## Mo(110): cyclo[CCHCHCHCHCH]* → cyclo[CCCHCHCHCH]* + H*
rev-vdW-DF2 results
remark: this method missed its lab check
activation energy (E$_{a}$) relative to the adsorbed reactant state: 0.86 eV

## gas-phase dissociation SiMe3I → SiMe2I + CH3
PBE0-D3(BJ)//ωB97X-D3(BJ) results
remark: not checked against measurements
D_0: 3.73 eV

## Si, C$_{i}$, charge -1, spin 1/2, about Cs symmetry, nucleus: C with 3 Si at 1.76 to 1.81 Å, part of the defect, 1.76 Å from the atom with the most spin
PBEsol on HSE06 geometries results
remark: rough, as it's sensitive to the k-mesh
¹³C Fermi contact term a: 2.73 MHz
dipolar part of the ¹³C hyperfine interaction, (A∥ − A$_{iso}$)/2: 1.14 MHz

## amorphous InGaZnO$_{4}$ quenched at 270 K/ps, O atom (of those within 4 Å) whose 1s level changes most at interstitial H (charge -1)
LAK on r2SCAN geometries results
remark: such values missed their lab check; a learned potential made the glass; some sites aren't minima in HSE06; some sites include a lasting rearrangement of the glass; most sites probably have a lower form
average absolute ¹⁷O quadrupole coupling constant C_Q for the 3 sites where O is bonded to 1 In and 2 Ga: 5.09 MHz
size of the quadrupole coupling C_Q of ¹⁷O (mean over the 4 sites where it's bonded to 1 In, 1 Ga and 1 Zn): 5.29 MHz
size of the quadrupole coupling C_Q of ¹⁷O (mean over the 4 sites where it's bonded to 1 In, 1 Ga and 2 Zn): 2.56 MHz

## amorphous In-Ga-Zn oxide (In:Ga:Zn = 4:1:1), In atom (bonded to 6 O at 2.05 to 2.26 Å), defect-free, quenched sample 3
HSE06 on r2SCAN geometries results
remark: such values missed their lab check, which had only other elements; a learned potential made the glass
indium-115 quadrupolar coupling C_Q: -131 MHz

## low-cristobalite SiO$_{2}$(101) with 4.9 single silanol groups per square nanometre, reaction O-Zr(C5H5)(NMe2)2* → O-ZrH(C5H5)(NMe2)* + MeN=CH2 (β-hydride elimination; following O-H* + ZrCp(NMe2)3 → O-Zr(C5H5)(NMe2)2* + HNMe2; the grafted Zr is bonded to one O of the surface), in-plane supercell area 1.63 nm²
RPBE//r2SCAN+rVV10 results
remark: not checked against measurements
energy barrier: 1.90 eV
reverse barrier height with respect to the products in their adsorbed state: 0.57 eV
overall energy barrier including desorption (largest rise from any state to a later one): 1.90 eV

## the gas-phase dissociative ionization e⁻ + GaMe(OtBu) → GaMe + OtBu⁺ (rearranged) + 2 e⁻
r2SCAN-D4//ωB97X-D3(BJ) results
remark: not checked against measurements
reaction threshold energy from thermochemistry at 0 K: 8.40 eV

## SiOCN glass (H atomic fraction 11%, model stoichiometry Si$_{40}$O$_{40}$N$_{18}$C$_{10}$H$_{14}$), reaction Si-C + NH3 → Si-NH2 + H-C of one molecule with one Si-C bond, at one 1.86 Å bond picked as typical, with the attacked Si bonded to 2 O, 1 N and 1 C, and the leaving C to 2 H and 2 Si at angles of 109°, 110° and 112° to the bond, in the product
r2SCAN+rVV10 results
remark: the glass is a bond-switching model
Si–C distance (attacked atom to leaving atom): 3.11 Å
d(Si–N) between the attacked atom and the N from the molecule: 1.70 Å
N–H distance (N from the molecule, H the transferred atom): 2.42 Å
leaving C–transferred H separation: 1.09 Å

## La-doped layered hexagonal AlN (16.7% of cation sites, layers held flat), in-plane lattice fixed to that of wurtzite (0001) at +2% biaxial strain, one Al$_{40}$La$_{8}$N$_{48}$ special quasirandom structure
GGA-PBEsol results
remark: the same calculation in HSE06 missed its lab check
calculated bandgap (counting any defect levels): 1.97 eV

## CF$_{2}$ adsorption complex on clean Co(0001), coverage 1.19 per nm², reacted: split into CF (on Co) and F (on Co), 1 C-F bond opened
rev-vdW-DF2 results
remark: the same calculation in r2SCAN+rVV10 missed its lab check; other products may be lower
reactive adsorption energy E$_{ads}$ vs. gas-phase adsorbate (more negative = stronger binding): -3.42 eV

## substitutional P impurity at a lattice site 4.0 Å beneath the (110) surface of Rh
rev-vdW-DF2 results
remark: this method missed its lab check on pure metals
substitution energy of P for Rh (P referenced to gas-phase PH$_{3}$ minus 3/2 H$_{2}$, Rh to solid Rh): -0.60 eV
segregation energy ΔE$_{seg}$ referenced to a like site 5.2 Å beneath the surface (negative values favour this site): -0.02 eV

## gaseous Hf(OMe)2(SMe), name: (methanethiolato)dimethoxohafnium
ωB97M-V//ωB97X-D3(BJ) results
remark: not checked against measurements
adiabatic EA: 0.45 eV